Computed values

GGA-PBE gives Sn4Sb3As (space group Pm-3m) (remark: doubtful: the cell and its end members may not have kept one structure) a mixing enthalpy with respect to Fm-3m SnAs and Fm-3m SnSb of 26.01 meV/atom.